thermal ALD recipe for Rh on Rh(100) (pulse order: Rh(EtCp)(chd), O₃, H₂), doses: 10 Pa for 2 s then 100 Pa for 10 s then 100 Pa for 10 s, with 5 s purges, chd: 1,3-cyclohexadiene
functional: a mean-field microkinetic model on RPBE//rev-vdW-DF2 (worse than guessing on published processes)
remark: this model missed its lab check; the model has no sink for the precursor's carbon, so any that stays limits growth; saturation is unsure, as dense layers rebuild the surface; no growth of Rh; that may be false, as this functional puts deposition too far uphill
net Rh GPC at 100 °C: 0.00 atoms/nm²
net Rh GPC at 200 °C: 0.00 atoms/nm²
net Rh GPC at 300 °C: 0.00 atoms/nm²